formula  symmetry  case  theory  remark  result
GaSb (F-43m) with Se on 3.12% of the Sb sites (5.5×10²⁰ cm⁻³)  -  periodic array of neutral dopants, at the undoped r2SCAN+rVV10 lattice, no spin-orbit coupling  DFT-r2SCAN  not checked against measurements  energy of the conduction valley at L relative to the band edge (undoped host) 0.194 eV; change on doping in the energy of the conduction valley at L relative to the band edge 0.064 eV; energy of the conduction valley at 0.81 of the way from Γ to X relative to the band edge (undoped host) 0.557 eV; change on doping in the energy of the conduction valley at 0.81 of the way from Γ to X relative to the band edge 0.114 eV
gas-phase ligand exchange Ni(CH2CHCH2)Cp + SiF4 → NiCpF + SiF3CH2CHCH2  -  -  transition-state theory with Eckart tunneling on ωB97M-V//ωB97X-D3(BJ)  not checked against measurements; needs a change of spin, so may be far slower; another path, which needs no crossing of spins, may set the rate  log10 of the reaction probability per collision (100 °C, triplet path, high-pressure limit) -17.5; log10 of the reaction probability per collision (200 °C, triplet path, high-pressure limit) -14.7; log10 of the reaction probability per collision (300 °C, triplet path, high-pressure limit) -12.9; log10 of the reaction probability per collision (400 °C, triplet path, high-pressure limit) -11.6
one H sitting in an O vacancy of amorphous In-Si oxide having In:Si = 14:1  -  Fermi level at the conduction band minimum, against ½O2 and ½H2  DFT-r2SCAN  a learned potential made the glass; not checked against measurements; some of its traps are shallow in r2SCAN, and may ionise in a larger cell; at some sites another trap is over 1 eV lower  standard deviation over sites of the formation energy (charge -1) 1.1 eV
substitutional As on the Si sublattice at the metastable tetragonal MoSi₂(110)/O-terminated α-quartz SiO₂(0001) coincidence interface  -  substituting on the most open Si site, one solute atom per 1.59 nm², matched at 9:7 surface cells, rotated by 19°, SiO2 strained by 4.4% and 4%  DFT-r2SCAN  not checked against measurements; an idealized interface, with no sites tried inside the SiO2; the partner has distorted; the clean interface may be only metastable; may not be fully relaxed; the host has moments that may be an artifact  segregation energy from a substitutional site in bulk MoSi2 (negative if bound) -0.98 eV
ordered Hf₀.₅Zr₀.₅O₂  Pc, no. 7  Ti_Hf–La_Hf complex, polar orthorhombic phase, Hf and Zr in alternate (001) planes, charge 0, spin 1/2, about C1 symmetry, nucleus: Hf with 7 O at 2.09 to 2.19 Å, 2.13 Å from the atom with the most spin  r2SCAN on HSE06 geometries  a lower, rearranged state exists  net spin on the atom (in its Voronoi cell) -0.008 electrons
thermal atomic layer deposition of Cu on Cu(111) using [Cu(Me-amd)]2 followed by CH₃CH(CH₃)OH  -  doses: 10 Pa for 2 s then 100 Pa for 10 s, with 5 s purges, Me-amd: N,N'-dimethylacetamidinate  a mean-field microkinetic model on r2SCAN+rVV10//rev-vdW-DF2 (worse than guessing on published processes)  this model missed its lab check; the precursor already loosens a ligand as it lands; the model has no sink for the precursor's carbon, so any that stays limits growth; unlimited, CVD-like growth from an endless supply of gas  net Cu growth per cycle (100 °C) 1.9 atoms/nm²; net Cu growth per cycle (200 °C) 90 atoms/nm²; net Cu growth per cycle (300 °C) 35000 atoms/nm²
a (110) superlattice of perovskite SrTiO3 and SrZrO3  -  3 and 1 cation planes in turn, stress-free, space group P21  HSE06 on r2SCAN+rVV10 geometries  not checked against measurements  calculated band gap 3.84 eV
the reaction Al(acac)* → Al* + acac* on Al-terminated Ni2Al3(10-11)  -  acac: acetylacetonate  r2SCAN+rVV10//rev-vdW-DF2  the same calculation in rev-vdW-DF2 missed its lab check  activation barrier from the adsorbed reactant 0.87 eV
NiAl  Pm3̄m, no. 221  Mn–O complex, with Mn substituting for Al and O sitting off-center in the Ni vacancy,, CsCl type structure, 108-site supercell  RPBE on rescaled r2SCAN geometries  not checked against measurements; may include binding to the vacancy beside O; only an order of magnitude, with no vibrational entropy  log10 of the equilibrium pairing constant (the pairs' concentration over the product of the lone atoms', all per host atom, in dilute solution at 100 °C) 2.3; log10 of the equilibrium pairing constant (the pairs' concentration over the product of the lone atoms', all per host atom, in dilute solution at 400 °C) 1.9
amorphous In-Ga-Zn oxide (In:Ga:Zn = 10:1:1)  -  O atom (neighbours In at 2.09 Å (which has 5 O), In at 2.15 Å (5 O), In at 2.18 Å (6 O)), defect-free, quenched sample 1, 1 eV broadening, energy scale calibrated to ZnO's measured peak  LAK with a full core hole on r2SCAN geometries  not checked against measurements; a learned potential made the glass  peak cross-section of the O K-edge absorption (1st of 2 peaks) 1.09 Mb; peak cross-section of the O K-edge absorption (2nd of 2 peaks) 0.57 Mb
reaction Ti(CH3CH(CH3)O)4* → Ti(CH3CH(CH3)O)3* + CH3CH(CH3)O* on Si-terminated C54-TiSi2(111) precovered with 8.8 Si per nm²  -  1.82 nm² cell  harmonic transition-state theory on RPBE//rev-vdW-DF2  the search may have missed a lower arrangement of the layer; the path may rise further; only an estimate, as no saddle converged; may be too fast, as any rise to the separated fragments isn't counted  log10 of the reaction probability per collision from the gas (300 °C) -12.0
OsSi  Pm3̄m, no. 221  -  PBEsol on rescaled r2SCAN geometries  -  bulk density of states at the Fermi level 0.135 states/(eV atom)